Calculated properties

We ran LAK on r2SCAN geometries on a Zn atom (neighbours O at 1.91, 1.94, 2.09, 2.17 and 2.29 Å; nearest metal Ga at 2.95 Å; 4.87 Å from the defect) at an O vacancy holding one H (charge 0; as H on metal; the missing O was bonded to 1 In, 1 Ga and 2 Zn; nearest metals Ga at 1.8 Å, Zn at 2.1 Å, In at 2.4 Å, Zn at 2.5 Å and Ga at 3.5 Å) in a-InGaZnO4 (cooling rate 3 K/ps) (remark: not checked against measurements; a learned potential made the glass; it may ionize in a larger cell; the isotropic part lacks core polarization; this form is never the stable one in HSE06) and found that its isotropic part of the ⁶⁷Zn hyperfine interaction is 21.3 MHz, its ⁶⁷Zn HFC tensor principal value of least magnitude is 20.4 MHz, its ⁶⁷Zn hyperfine principal value (intermediate in magnitude) is 20.6 MHz and its largest-magnitude principal component of the zinc-67 hyperfine interaction is 22.8 MHz.